Computed values

NiWZr2 (P4/mmm, No. 123) was studied in DFT-PBEsol, where its θD from elastic constants equals 286.2 K.
Within r2SCAN+D3(BJ), HfI6V (C2/m, No. 12) (-0.75% biaxial strain in the (0001) plane) is found to have an atomic volume of 37.3 A^3/atom.
Within DFT-PBEsol, CoPt3Ru2V2 (Fmmm, No. 69) is found to have an E_f of -0.34 eV/atom.
MgZr (P4/nmm, No. 129) was studied in DFT-HSE06 (remark: doubtful: it includes the strain energy of another functional's geometry), where its E_f equals -0.03 eV/atom.